DFT results

With ωB97X-D3(BJ), we obtain for the gas-phase ligand exchange SnCl2 + In(CH3)3 → Sn(CH3)Cl + In(CH3)2Cl a Sn–Cl bond distance (reacting bond, first reactant) of 2.35 Å, a Sn-Cl Mayer BO (reacting bond, reactant 1) of 1.01, a Sn partial charge in the first reactant (Hirshfeld scheme) of 0.49 e, a R_In–C (reacting bond in reactant 2) of 2.15 Å, an In-C Mayer BO (reacting bond, reactant 2) of 1.03 and a charge on the indium centre in the second reactant by Hirshfeld partitioning of 0.60 e.